Calculated properties

gas-phase dissociation TiH(NHMe)3 → Ti(NHMe)3 + H by B2GP-PLYP-D3(BJ)//ωB97X-D3(BJ) (remark: not checked against measurements) -> bond dissociation energy at 0 K 2.81 eV
gas-phase dissociation Ti(OtBu)2 → Ti(OtBu) + OtBu by PBE0-D3(BJ)//ωB97X-D3(BJ) (remark: not checked against measurements; a ground state's spin is unsure) -> bond dissociation energy at 0 K 5.08 eV
gas-phase dissociation MoCp(OH)2 → MoCp(OH) + OH by r2SCAN-D4//ωB97X-D3(BJ) (remark: not checked against measurements; a ground state's spin is unsure) -> bond dissociation energy at 0 K 3.73 eV
reaction BCl2I(g) → BCl2(g) + I(g) by CCSD(T)//ωB97X-D3(BJ) (remark: not checked against measurements) -> bond dissociation energy at 0 K 3.36 eV
the gas-phase dissociation GeCl2(OH)2 → GeCl2(OH) + OH by r2SCAN-D4//ωB97X-D3(BJ) (remark: not checked against measurements) -> bond dissociation energy at 0 K 4.05 eV
the gas-phase dissociation InCl(OH2) → In(OH2) + Cl by ωB97M-V//ωB97X-D3(BJ) (remark: not checked against measurements) -> bond dissociation energy at 0 K 4.64 eV
the gas-phase dissociation SiMeF → SiMe + F by r2SCAN-D4//ωB97X-D3(BJ) (remark: not checked against measurements) -> bond dissociation energy at 0 K 6.21 eV
the gas-phase dissociation CoCl2(PMe3) → CoCl2 + PMe3 by r2SCAN-D4//ωB97X-D3(BJ) (remark: not checked against measurements) -> bond dissociation energy at 0 K 1.48 eV
gas-phase dissociation InF3(NCMe) → InF3 + MeCN, NCMe: acetonitrile by PBE0-D3(BJ)//ωB97X-D3(BJ) (remark: not checked against measurements) -> bond dissociation energy at 0 K 1.11 eV
reaction SnClBr2(g) → SnClBr(g) + Br(g) by CCSD(T)//ωB97X-D3(BJ) (remark: not checked against measurements) -> bond dissociation energy at 0 K 1.31 eV
gas-phase dissociation AlHMeCl → AlHCl + CH3 by ωB97M-V//ωB97X-D3(BJ) (remark: not checked against measurements) -> bond dissociation energy at 0 K 3.61 eV
reaction Si(NSi2H6)(g) → Si(g) + NSi2H6(g) by CCSD(T)//ωB97X-D3(BJ) (remark: not checked against measurements) -> bond dissociation energy at 0 K 4.54 eV
TaF4(NH2) → TaF4 + NH2 (gas phase) by ωB97M-V//ωB97X-D3(BJ) (remark: not checked against measurements) -> bond dissociation energy at 0 K 4.21 eV
gas-phase dissociation HfF4(SMe2) → HfF3(SMe2) + F by r2SCAN-D4//ωB97X-D3(BJ) (remark: not checked against measurements) -> bond dissociation energy at 0 K 6.96 eV
gas-phase dissociation Al(NEtMe2) → Al + NEtMe2 by r2SCAN-D4//ωB97X-D3(BJ) (remark: not checked against measurements) -> bond dissociation energy at 0 K 0.72 eV
gas-phase dissociation ZrMeCl → ZrCl + CH3 by ωB97M-V//ωB97X-D3(BJ) (remark: not checked against measurements; a ground state's spin is unsure) -> bond dissociation energy at 0 K 3.12 eV
the gas-phase dissociation As(NH2)3 → As(NH2)2 + NH2 by PBE0-D3(BJ)//ωB97X-D3(BJ) (remark: not checked against measurements) -> bond dissociation energy at 0 K 2.90 eV
reaction NiBr(NH2)(g) → Ni(NH2)(g) + Br(g) by CCSD(T)//ωB97X-D3(BJ) (remark: not checked against measurements; spin-contaminated) -> bond dissociation energy at 0 K 3.62 eV
the gas-phase dissociation SnF(OH)3 → Sn(OH)3 + F by B2GP-PLYP-D3(BJ)//ωB97X-D3(BJ) (remark: not checked against measurements) -> bond dissociation energy at 0 K 4.77 eV
reaction TiCl2Br(g) → TiClBr(g) + Cl(g) by PBE0-D3(BJ)//ωB97X-D3(BJ) (remark: not checked against measurements) -> bond dissociation energy at 0 K 4.44 eV
the gas-phase dissociation GeH2Et2 → GeH2Et + C2H5 by ωB97M-V//ωB97X-D3(BJ) (remark: not checked against measurements) -> bond dissociation energy at 0 K 3.17 eV
the gas-phase dissociation Nb(NtBu)F → NbF + NtBu by ωB97M-V//ωB97X-D3(BJ) (remark: not checked against measurements) -> bond dissociation energy at 0 K 5.22 eV
the gas-phase dissociation AlH(NH2)2 → AlH(NH2) + NH2 by B2GP-PLYP-D3(BJ)//ωB97X-D3(BJ) (remark: not checked against measurements) -> bond dissociation energy at 0 K 4.57 eV
gas-phase dissociation IrCp2 → IrCp + Cp by B2GP-PLYP-D3(BJ)//ωB97X-D3(BJ) (remark: not checked against measurements) -> bond dissociation energy at 0 K 4.88 eV
the gas-phase dissociation AgCl(CNMe) → Ag(CNMe) + Cl, CNMe: methyl isocyanide by CCSD(T)//ωB97X-D3(BJ) (remark: not checked against measurements) -> bond dissociation energy at 0 K 4.55 eV
the gas-phase dissociation InCl(OiPr) → InCl + OiPr by PBE0-D3(BJ)//ωB97X-D3(BJ) (remark: not checked against measurements) -> bond dissociation energy at 0 K 1.10 eV
reaction SbClBr(g) → SbBr(g) + Cl(g) by PBE0-D3(BJ)//ωB97X-D3(BJ) (remark: not checked against measurements) -> bond dissociation energy at 0 K 3.22 eV
reaction WO2F(g) → WO2(g) + F(g) by r2SCAN-D4//ωB97X-D3(BJ) (remark: not checked against measurements) -> bond dissociation energy at 0 K 6.36 eV
gas-phase dissociation SiCl2(NHMe2) → SiCl2 + HNMe2 by r2SCAN-D4//ωB97X-D3(BJ) (remark: not checked against measurements) -> bond dissociation energy at 0 K 1.23 eV
the gas-phase dissociation SnMe3(NHMe) → SnMe3 + NHMe by B2GP-PLYP-D3(BJ)//ωB97X-D3(BJ) (remark: not checked against measurements) -> bond dissociation energy at 0 K 2.97 eV
the gas-phase dissociation InHMeCl → InHMe + Cl by B2GP-PLYP-D3(BJ)//ωB97X-D3(BJ) (remark: not checked against measurements) -> bond dissociation energy at 0 K 4.24 eV
gas-phase dissociation InMe2(StBu) → InMe2 + StBu by r2SCAN-D4//ωB97X-D3(BJ) (remark: not checked against measurements) -> bond dissociation energy at 0 K 3.07 eV